Task: estimate the r²SCAN+rVV10 result for an N atom (in C4H12N2Zr; bonded to 2 C and Zr) of the adsorbed product of the step O-H* + O-Zr(NMe2)3* → (O)2Zr(NMe2)2* + HNMe2 (earlier: Zr(NMe2)4 binds at O-H and loses NMe2 as HNMe2) on hydroxylated (1̄11) surface of monoclinic HfO₂ with 2.3 terminal and 2.3 bridging OH groups per nm² (surface coverage 0.76 nm⁻²) (remark: the product may have lower forms).
Answer: bond length N-C 1.45 Å, bond length N-Zr 2.04 Å and height above the adsorbate-free surface's top heavy atom 2.0 Å